Calculated properties

Compound  System  Functional  Remark  Result
amorphous Ga-Zn-O with Ga:Zn = 2:1  O atom (bonded to 3 Ga; 2.79 Å from the defect) (the lower in shift of 2 such) at an O vacancy with two H 3.4 and 5.8 Å away (charge +2; as one H on metal and a hydroxyl; the missing O was bonded to 2 Ga and 1 Zn; the metals nearest to the vacant site are Ga at 1.7 Å, Ga at 2.0 Å, Zn at 2.2 Å, Ga at 3.3 Å and Zn at 3.4 Å)  r²SCAN  not checked against measurements; a learned potential made the glass; includes a lasting rearrangement of the glass; without the cell's charged background, about 0.2 eV higher per unit of positive charge; with the core hole its sign may differ  initial-state contribution to the O 1s binding energy shift from the average over O atoms in the defect-free film 0.09 eV; initial-state ΔBE(O 1s) vs. the same atom without the defect -0.28 eV
amorphous In-Ga-O with In:Ga = 1:2  O atom (bonded to 4 Ga; 3.60 Å from the defect) at interstitial H (charge +1; as a hydroxyl; nearest metals Ga at 2.3 Å, Ga at 2.7 Å, In at 2.7 Å, Ga at 2.8 Å and Ga at 2.9 Å)  r²SCAN  not checked against measurements; a learned potential made the glass; includes a lasting rearrangement of the glass; without the cell's charged background, about 0.2 eV higher per unit of positive charge; with the core hole its sign may differ  initial-state contribution to the O 1s binding energy shift from the average over O atoms in the defect-free film 0.65 eV; initial-state ΔBE(O 1s) vs. the same atom without the defect -0.10 eV
amorphous Ga2O3  O atom (bonded to 3 Ga; 3.48 Å from the defect) at interstitial H (charge -1; as a hydroxyl; nearest metals Ga at 2.5 Å, Ga at 2.5 Å, Ga at 2.8 Å, Ga at 2.9 Å and Ga at 3.1 Å)  r²SCAN  not checked against measurements; a learned potential made the glass; metals trap two of the electrons; without the cell's charged background, about 0.2 eV higher per unit of positive charge; with the core hole its sign may differ  initial-state contribution to the O 1s binding energy shift from the average over O atoms in the defect-free film -0.86 eV; initial-state ΔBE(O 1s) vs. the same atom without the defect -0.12 eV
amorphous Ga-Zn-O with Ga:Zn = 1:2  O atom (bonded to 1 Ga and 3 Zn; 2.73 Å from the defect) at interstitial H (charge +1; as a hydroxyl; nearest metals Ga at 2.4 Å, Zn at 2.5 Å, Zn at 2.6 Å, Zn at 2.8 Å and Ga at 2.9 Å)  r²SCAN  not checked against measurements; a learned potential made the glass; includes a lasting rearrangement of the glass; without the cell's charged background, about 0.2 eV higher per unit of positive charge; with the core hole its sign may differ  initial-state contribution to the O 1s binding energy shift from the average over O atoms in the defect-free film 0.11 eV; initial-state ΔBE(O 1s) vs. the same atom without the defect -0.08 eV
amorphous In-Ga-Zn oxide (In:Ga:Zn = 1:4:1)  O atom (bonded to 1 In, 2 Ga and 1 Zn; 2.54 Å from the defect) at interstitial H (charge -1; as H on metal; nearest metals Ga at 1.6 Å, Ga at 1.6 Å, Ga at 2.5 Å, Ga at 3.1 Å and Ga at 3.3 Å)  r²SCAN  not checked against measurements; a learned potential made the glass; usually not the lowest form at this charge; includes a lasting rearrangement of the glass; without the cell's charged background, about 0.2 eV higher per unit of positive charge; with the core hole its sign may differ  initial-state contribution to the O 1s binding energy shift from the average over O atoms in the defect-free film 0.17 eV; initial-state ΔBE(O 1s) vs. the same atom without the defect 0.14 eV
amorphous In-Zn-O with In:Zn = 5:1  O atom (bonded to 4 In; 3.26 Å from the defect) at an O vacancy (charge 0; the missing O was bonded to 3 In; nearest metals In at 1.6 Å, In at 1.9 Å, In at 2.1 Å, In at 3.6 Å and In at 3.6 Å)  r²SCAN  not checked against measurements; a learned potential made the glass; with the core hole its sign may differ  initial-state contribution to the O 1s binding energy shift from the average over O atoms in the defect-free film -0.12 eV; initial-state ΔBE(O 1s) vs. the same atom without the defect 0.10 eV
amorphous In-Ga-Zn oxide (In:Ga:Zn = 10:1:1)  O atom (bonded to 4 In; 3.92 Å from the defect) at interstitial H (charge -1; as H on metal; nearest metals In at 1.9 Å, In at 2.0 Å, Zn at 2.5 Å, In at 3.0 Å and In at 3.6 Å)  r²SCAN  not checked against measurements; a learned potential made the glass; usually not the lowest form at this charge; without the cell's charged background, about 0.2 eV higher per unit of positive charge; with the core hole its sign may differ  initial-state contribution to the O 1s binding energy shift from the average over O atoms in the defect-free film 0.38 eV; initial-state ΔBE(O 1s) vs. the same atom without the defect -0.26 eV
amorphous In-Zn oxide (In:Zn = 1:3)  O atom (bonded to 2 In and 2 Zn; 3.38 Å from the defect) at an O vacancy (charge +2; the missing O was bonded to 3 In and 1 Zn; nearest metals In at 2.0 Å, Zn at 2.3 Å, In at 2.4 Å, In at 2.7 Å and In at 3.5 Å)  r²SCAN  not checked against measurements; a learned potential made the glass; includes a lasting rearrangement of the glass; without the cell's charged background, about 0.2 eV higher per unit of positive charge; with the core hole its sign may differ  initial-state contribution to the O 1s binding energy shift from the average over O atoms in the defect-free film 0.04 eV; initial-state ΔBE(O 1s) vs. the same atom without the defect -0.01 eV
amorphous Ga-Zn-O with Ga:Zn = 5:1  O atom (bonded to 1 Ga and 2 Zn; 2.58 Å from the defect) at interstitial H (charge -1; as a hydroxyl; nearest metals Ga at 2.4 Å, Ga at 2.6 Å, Zn at 2.7 Å, Ga at 3.0 Å and Ga at 3.2 Å)  r²SCAN  not checked against measurements; a learned potential made the glass; metals trap two of the electrons; includes a lasting rearrangement of the glass; without the cell's charged background, about 0.2 eV higher per unit of positive charge; with the core hole its sign may differ  initial-state contribution to the O 1s binding energy shift from the average over O atoms in the defect-free film -0.38 eV; initial-state ΔBE(O 1s) vs. the same atom without the defect 0.19 eV
amorphous In₂O₃ (a-In₂O₃)  O atom (bonded to 4 In; 2.78 Å from the defect) at an O vacancy holding one H (charge +1; as H on metal; the missing O was bonded to 4 In; nearest metals In at 2.3 Å, In at 2.4 Å, In at 2.5 Å, In at 2.5 Å and In at 3.0 Å)  r²SCAN  not checked against measurements; a learned potential made the glass; without the cell's charged background, about 0.2 eV higher per unit of positive charge; with the core hole its sign may differ  initial-state contribution to the O 1s binding energy shift from the average over O atoms in the defect-free film 0.09 eV; initial-state ΔBE(O 1s) vs. the same atom without the defect 0.08 eV
amorphous In-Zn oxide (In:Zn = 1:1)  O atom (bonded to 3 In and 1 Zn; 2.61 Å from the defect) at an O vacancy (charge +2; the missing O was bonded to 4 In; nearest metals In at 2.6 Å, In at 2.7 Å, In at 2.7 Å, In at 2.8 Å and Zn at 3.4 Å)  r²SCAN  not checked against measurements; a learned potential made the glass; includes a lasting rearrangement of the glass; without the cell's charged background, about 0.2 eV higher per unit of positive charge; with the core hole its sign may differ  initial-state contribution to the O 1s binding energy shift from the average over O atoms in the defect-free film 0.56 eV; initial-state ΔBE(O 1s) vs. the same atom without the defect 0.12 eV
amorphous indium gallium zinc oxide with an atomic ratio of In:Ga:Zn = 1:3:6  O atom (bonded to 1 Ga and 2 Zn; 3.66 Å from the defect) at an O vacancy holding one H (charge -1; as H on metal; the missing O was bonded to 1 Ga and 3 Zn; nearest metals Zn at 1.5 Å, Ga at 1.7 Å, Zn at 2.0 Å, Zn at 2.3 Å and Ga at 3.4 Å)  r²SCAN  not checked against measurements; a learned potential made the glass; metals trap two of the electrons, and in HSE06 such forms are almost never as stable as charge +1; without the cell's charged background, about 0.2 eV higher per unit of positive charge; with the core hole its sign may differ  initial-state contribution to the O 1s binding energy shift from the average over O atoms in the defect-free film -0.15 eV; initial-state ΔBE(O 1s) vs. the same atom without the defect 0.05 eV
amorphous In-Ga oxide (In:Ga = 1:5)  O atom (bonded to 3 Ga; 2.58 Å from the defect) at interstitial H (charge -1; as H on metal; nearest metals Ga at 1.5 Å, Ga at 2.2 Å, Ga at 2.6 Å, Ga at 3.2 Å and Ga at 3.3 Å)  r²SCAN  not checked against measurements; a learned potential made the glass; usually not the lowest form at this charge; without the cell's charged background, about 0.2 eV higher per unit of positive charge; with the core hole its sign may differ  initial-state contribution to the O 1s binding energy shift from the average over O atoms in the defect-free film -0.24 eV; initial-state ΔBE(O 1s) vs. the same atom without the defect 0.11 eV
amorphous indium gallium zinc oxide with an atomic ratio of In:Ga:Zn = 1:2:1  O atom (bonded to 1 In, 1 Ga and 1 Zn; 2.72 Å from the defect) at interstitial H (charge -1; as H on metal; nearest metals Ga at 1.6 Å, Zn at 2.2 Å, Zn at 2.6 Å, Ga at 3.1 Å and Ga at 3.2 Å)  r²SCAN  not checked against measurements; a learned potential made the glass; usually not the lowest form at this charge; includes a lasting rearrangement of the glass; without the cell's charged background, about 0.2 eV higher per unit of positive charge; with the core hole its sign may differ  initial-state contribution to the O 1s binding energy shift from the average over O atoms in the defect-free film -0.45 eV; initial-state ΔBE(O 1s) vs. the same atom without the defect -0.11 eV
amorphous In-Ga-O with In:Ga = 3:1  O atom (neighbours Ga at 1.85 Å (which has 5 O), In at 2.11 Å (6 O), In at 2.21 Å (7 O), In at 2.26 Å (5 O)), quenched sample no. 8, free of defects  r²SCAN  not checked against measurements; a learned potential made the glass  initial-state contribution to the O 1s binding energy shift from the average over O atoms in the defect-free film 0.11 eV
amorphous In-Ga-O with In:Ga = 2:1  O atom (bonded to 4 In; 2.10 Å from the defect) at an O vacancy (charge +2; the missing O was bonded to 4 In; nearest metals In at 2.2 Å, In at 2.3 Å, In at 2.3 Å, In at 2.5 Å and In at 3.6 Å)  r²SCAN  not checked against measurements; a learned potential made the glass; without the cell's charged background, about 0.2 eV higher per unit of positive charge; with the core hole its sign may differ  initial-state contribution to the O 1s binding energy shift from the average over O atoms in the defect-free film 0.42 eV; initial-state ΔBE(O 1s) vs. the same atom without the defect 0.78 eV
amorphous In-Ga-Zn oxide (In:Ga:Zn = 1:3:2)  O atom (bonded to 1 In and 2 Ga; 2.84 Å from the defect) at interstitial H (charge -1; as H on metal; nearest metals Ga at 1.8 Å, In at 1.9 Å, Ga at 3.1 Å, Ga at 3.3 Å and Ga at 3.3 Å)  r²SCAN  not checked against measurements; a learned potential made the glass; usually not the lowest form at this charge; includes a lasting rearrangement of the glass; without the cell's charged background, about 0.2 eV higher per unit of positive charge; with the core hole its sign may differ  initial-state contribution to the O 1s binding energy shift from the average over O atoms in the defect-free film 0.35 eV; initial-state ΔBE(O 1s) vs. the same atom without the defect -0.10 eV
amorphous indium gallium zinc oxide with an atomic ratio of In:Ga:Zn = 3:2:1  O atom (bonded to 2 In and 2 Ga; 2.44 Å from the defect) at an O vacancy holding two H (charge 0; as two H on metals; the missing O was bonded to 1 In and 2 Ga; nearest metals Ga at 2.1 Å, In at 2.1 Å, Ga at 2.4 Å, Ga at 3.2 Å and In at 3.7 Å)  r²SCAN  not checked against measurements; a learned potential made the glass; with the core hole its sign may differ  initial-state contribution to the O 1s binding energy shift from the average over O atoms in the defect-free film 0.08 eV; initial-state ΔBE(O 1s) vs. the same atom without the defect -0.16 eV
amorphous In-Ga-O with In:Ga = 1:1  O atom (bonded to 1 In and 2 Ga; 3.64 Å from the defect) at an O vacancy (charge +2; the missing O was bonded to 3 In and 1 Ga; nearest metals In at 2.0 Å, In at 2.1 Å, Ga at 2.3 Å, In at 2.5 Å and Ga at 3.3 Å)  r²SCAN  not checked against measurements; a learned potential made the glass; without the cell's charged background, about 0.2 eV higher per unit of positive charge; with the core hole its sign may differ  initial-state contribution to the O 1s binding energy shift from the average over O atoms in the defect-free film 0.01 eV; initial-state ΔBE(O 1s) vs. the same atom without the defect 0.04 eV
amorphous indium gallium zinc oxide with an atomic ratio of In:Ga:Zn = 2:3:1  O atom (bonded to 2 In and 1 Ga; 3.74 Å from the defect) at an O vacancy (charge +2; the missing O was bonded to 4 In; nearest metals In at 2.0 Å, In at 2.3 Å, In at 2.3 Å, In at 2.4 Å and Ga at 3.8 Å)  r²SCAN  not checked against measurements; a learned potential made the glass; includes a lasting rearrangement of the glass; without the cell's charged background, about 0.2 eV higher per unit of positive charge; with the core hole its sign may differ  initial-state contribution to the O 1s binding energy shift from the average over O atoms in the defect-free film 0.34 eV; initial-state ΔBE(O 1s) vs. the same atom without the defect -0.05 eV
amorphous Ga-Zn-O with Ga:Zn = 1:5  O atom (bonded to 2 Ga and 1 Zn; 3.30 Å from the defect) at interstitial H (charge +1; as a hydroxyl; nearest metals Zn at 2.4 Å, Ga at 2.5 Å, Zn at 2.6 Å, Ga at 2.6 Å and Zn at 2.8 Å)  r²SCAN  not checked against measurements; a learned potential made the glass; without the cell's charged background, about 0.2 eV higher per unit of positive charge; with the core hole its sign may differ  initial-state contribution to the O 1s binding energy shift from the average over O atoms in the defect-free film 0.05 eV; initial-state ΔBE(O 1s) vs. the same atom without the defect 0.17 eV
amorphous In-Ga-Zn oxide (In:Ga:Zn = 5:1:6)  O atom (bonded to 2 In and 1 Zn; 2.89 Å from the defect) at an O vacancy with one H 2.7 Å away (charge -1; as H on metal; the missing O was bonded to 1 In, 1 Ga and 1 Zn; the metals nearest to the vacant site are Ga at 1.6 Å, Zn at 1.7 Å, In at 2.3 Å, Zn at 3.2 Å and Zn at 3.7 Å)  r²SCAN  not checked against measurements; a learned potential made the glass; it may ionize in a larger cell; metals trap two of the electrons, and in HSE06 such forms are almost never as stable as charge +1; without the cell's charged background, about 0.2 eV higher per unit of positive charge; with the core hole its sign may differ  initial-state contribution to the O 1s binding energy shift from the average over O atoms in the defect-free film -0.23 eV; initial-state ΔBE(O 1s) vs. the same atom without the defect 0.01 eV
amorphous In-Zn-O with In:Zn = 2:1  O atom (neighbours In at 2.08 Å (which has 5 O), In at 2.15 Å (6 O), In at 2.19 Å (6 O), In at 2.23 Å (6 O)), quenched sample no. 4, free of defects  r²SCAN  not checked against measurements; a learned potential made the glass  initial-state contribution to the O 1s binding energy shift from the average over O atoms in the defect-free film -0.04 eV
amorphous Ga-Zn-O with Ga:Zn = 1:1  O atom (bonded to 2 Ga and 1 Zn; 3.17 Å from the defect) (the higher in shift of 2 such) at an O vacancy (charge +2; the missing O was bonded to 2 Ga and 1 Zn; nearest metals Ga at 1.9 Å, Zn at 2.0 Å, Ga at 2.7 Å, Ga at 3.3 Å and Zn at 3.4 Å)  r²SCAN  not checked against measurements; a learned potential made the glass; without the cell's charged background, about 0.2 eV higher per unit of positive charge; with the core hole its sign may differ  initial-state contribution to the O 1s binding energy shift from the average over O atoms in the defect-free film 0.30 eV; initial-state ΔBE(O 1s) vs. the same atom without the defect 0.44 eV